Simulation summary

Q: What does r2SCAN give for ZrCoBi (F-43m)?
A: The electron effective mass m* is 1.56 mₑ.

Q: What does PBEsol give for Ag₃Sn₂Zn₃ (No. 25)?
A: The formation energy is 0.03 eV atom⁻¹.

Q: What does PW91 give for SbZn₂ (No. 129)?
A: The DOS within ~0.2 eV of E_F is 0.443 states/eV per atom.

Task: estimate the PBE0@PBE result for Al₂HfMgO₆ (No. 51) (Pmma order with 67% unlike pairs).
Answer: calculated band gap E_g 6.19 eV